Calculated properties

1. O_i point defect near the interface of a-HfO2 on a-Al2O3, charge-dependent bonding (+2: 1 Hf + 2 O, -2: 3 Hf), 4.4 Å within a-HfO2 from interface 2: r2SCAN meta-GGA (remark: one site in one model; a metastable level in HSE06; the glass itself may hold the carrier; not converged with the cell's size; the same calculation in HSE06 missed its lab check) transition level above valence band of amorphous HfO2 (0/-1) 0.82 eV, transition level above valence band of amorphous HfO2 (-1/-2) 0.04 eV
2. O-vacancy defect near the interface of an amorphous HfO2 film on amorphous SiO2, z = 1.5 Å into amorphous SiO2, with z = 0 at interface 1: r2SCAN meta-GGA (remark: one site in one model; one charge is only metastable; the carrier is trapped on other atoms nearby; the same calculation in HSE06 missed its lab check) transition level above valence band of amorphous HfO2 (-1/-2) 4.57 eV